Simulation summary

Hf2Se3Te3Ti [P3m1], uniaxial strain ∥ [11-20]: +3% by r2SCAN+D3(BJ)+SOC → near-Fermi-level density of states (DOS, window half-width ≈ 0.2 eV) 0.221 states/eV per atom
Ta2ZrN3 [P-62c] by PET-OMat-S (machine-learned potential) (remark: without LO-TO splitting) → ω_max(Γ) 644 cm⁻¹
LaYO4 [P1] by PBEsol0 → calculated min. direct gap 5.567 eV
CsLiS [R-3m] by DFT (PBEsol) → elastic stiffness coefficient c33 4.30 GPa, elastic stiffness coefficient c44 1.52 GPa, polycrystalline Poisson's ratio ν (Hill average) 0.229, aggregate compressional wave velocity V_P 1.844 km/s, polycrystalline transverse sound velocity 1.094 km/s, Debye characteristic temperature from elastic data 115.9 K